Computed values

Q: What does DFT (PBEsol) give for GeHfO3 [Amm2] (remark: doubtful: it includes the strain energy of another functional's geometry)?
A: The energy of formation is -2.41 eV per atom.

Task: estimate the DFT (PBE) result for CsCl-type cobalt monosilicide (remark: doubtful).
Answer: energy of formation -0.41 eV per atom
When CoSi (P213) is measured, the formation enthalpy is -100 kJ/mol (298 K).

Task: estimate the r2SCAN meta-GGA result for aluminum niobate [P-421m, #113] (remark: doubtful: it includes the strain energy of another functional's geometry).
Answer: energy of formation -2.88 eV per atom

Task: estimate the PBE+D3(BJ) result for TaMoSe4 [P-6m2, #187].
Answer: energy of formation -0.73 eV per atom

Q: What does PET-MAD-S 1.6 (machine-learned potential) give for 27R-silicon carbide [R3m, #160]?
A: The energy of formation is -0.34 eV per atom.
In the lab, SiC (3C, F-43m) shows a formation enthalpy of -62.7 kJ/mol (298 K).

Task: estimate the DFT-LDA result for 3R-MoSSe [R3m].
Answer: energy of formation -0.92 eV per atom

Task: estimate the DFT (PBEsol) result for MgMn4O8 [R-3m, #166] (spin-polarized, FM).
Answer: energy of formation -1.87 eV per atom

Q: What does PET-OMat-S (machine-learned potential) give for Fe2CoMn2 [I4mm, #107]?
A: The energy of formation is 0.05 eV per atom.

Q: What does r2SCAN meta-GGA give for Fe2Rh3In [P-3m1, #164] (remark: doubtful: it includes the strain energy of another functional's geometry)?
A: The energy of formation is -0.29 eV per atom.

Q: What does DFT (PBEsol) give for Ga2NAs [Cm, #8]?
A: The energy of formation is -0.24 eV per atom.

Task: estimate the PBE+U result for CrAl3O6 [R3, #146].
Answer: energy of formation -3.15 eV per atom

Task: estimate the DFT (PBE) result for Mg4OsN4 [P-43m, #215] (remark: doubtful: it includes the strain energy of another functional's geometry).
Answer: energy of formation 0.15 eV per atom

Task: estimate the LAK result for PbSiGeC [R3m, #160] (remark: doubtful: it includes the strain energy of another functional's geometry).
Answer: energy of formation 0.59 eV per atom

Task: estimate the revPBE result for ordered CuIn0.25Ga0.75O2 [C2/m, #12] (remark: doubtful: it includes the strain energy of another functional's geometry).
Answer: energy of formation -1.06 eV per atom

Task: estimate the r2SCAN meta-GGA result for IrNi3Sn4 [R3m, #160] (remark: doubtful: it includes the strain energy of another functional's geometry).
Answer: energy of formation -0.08 eV per atom

Q: What does DFT (PBE) give for LaTaP2Br2 [R-3m]?
A: The energy of formation is -0.53 eV per atom.

Task: estimate the r2SCAN meta-GGA result for Al3PAs2 [Cmc21, #36].
Answer: energy of formation -0.66 eV per atom

Q: What does DFT (PBE) give for Nb3Rh3Co2 [Pbam, #55]?
A: The energy of formation is -0.26 eV per atom.

Q: What does rVV10 give for Mo2SSeTe2 [Cm]?
A: The energy of formation is -0.45 eV per atom.

Task: estimate the DFT (PBE) result for Li4CuInSn2 [R-3m, #166].
Answer: energy of formation -0.24 eV per atom

Task: estimate the AM05 result for GeVCSn [P3m1, #156] (remark: not the ground state).
Answer: energy of formation 0.72 eV per atom

Task: estimate the PET-OMat-S (machine-learned potential) result for ordered Mg0.5Cd0.5S0.5Se0.5 [R3m, #160].
Answer: energy of formation -0.97 eV per atom

Task: estimate the MACE-MPA-0 (machine-learned potential) result for NaLiFe2As2 [P4mm].
Answer: energy of formation -0.34 eV per atom

Task: estimate the AM05 result for ordered CsBa1.5Sr1.5 [R3m, #160].
Answer: energy of formation 0.12 eV per atom